Crystal & Space group & Theory & Mean electron mass [m_e] \\
\hline
Sc$_4$AsP$_3$S$_8$Se$_8$ & C2 & GGA-PBEsol & 0.97 \\